tetragonal CuIn5 in P4/mmm was studied in DFT-LDA, where its density of states within about 0.2 eV of the Fermi level equals 0.427 states/eV per atom.
Within MS-PBEl, β-MoGe2 is found to have a density of states within about 0.2 eV of the Fermi level of 0.178 states/eV per atom and a mean Fermi velocity of 4.089 10⁵ m/s.
Within DFT (PBEsol), MgSc2Ni in P4/mmm is found to have a density of states within about 0.2 eV of the Fermi level of 0.768 states/eV per atom, a mean Fermi velocity of 3.350 10⁵ m/s, a shear modulus (Hill average) of 30.62 GPa, a Young's modulus (Hill average) of 79.39 GPa, an elastic constant C11 of 135.3 GPa and an elastic constant C12 of 40.45 GPa.
tetragonal TaRhAu2 in P4/mmm (on the lattice of TaRhNi2) was studied in DFT (PBEsol), where its density of states within about 0.2 eV of the Fermi level equals 1.117 states/eV per atom, its mean Fermi velocity equals 2.655 10⁵ m/s, its Drude plasma energy (mean over directions) equals 4.998 eV, its Drude plasma energy (in the basal plane) equals 4.986 eV, its Drude plasma energy (along c) equals 5.022 eV and its resistivity times mean free path, ρλ (mean over directions) equals 7.499 10⁻¹⁶ Ω m².